DFT results

compound, case, theory, remark, result
"thermal ALD of iridium films on Ir(111) from Ir(CH2CHCH2)3, with H2O as the second reactant", "doses: 10 Pa for 2 s then 100 Pa for 10 s, with 5 s purges", a mean-field microkinetic model on rev-vdW-DF2 (worse than guessing on published processes), "this model missed its lab check; the precursor already loosens a ligand as it lands; the model has no sink for the precursor's carbon, so any that stays limits growth; self-limited growth, with solid C favoured", net growth per cycle of iridium at a deposition temperature of 200 °C 0.76 atoms/nm²
"thermal ALD of IrSi on Si-terminated IrSi(011) (axes b < a < c) from Ir(acac)(CO)2, then Si2H6", "doses: 10 Pa for 2 s then 100 Pa for 10 s, with 5 s purges, acac: acetylacetonate", a mean-field microkinetic model on optB88-vdW//rev-vdW-DF2 (worse than guessing on published processes), "this model missed its lab check; growth from the precursor alone may be false; the precursor already loosens a ligand as it lands; the model has no sink for the precursor's carbon, so any that stays limits growth; saturation is unsure, as dense layers rebuild the surface; no growth of IrSi, with solid SiO2 favoured; that may be false, as this functional puts deposition too far uphill", net growth per cycle of iridium at a deposition temperature of 100 °C 0.00 atoms/nm²; net growth per cycle of silicon at a deposition temperature of 100 °C 0.00 atoms/nm²; net growth per cycle of iridium at a deposition temperature of 200 °C 0.069 atoms/nm²; net growth per cycle of silicon at a deposition temperature of 200 °C 0.12 atoms/nm²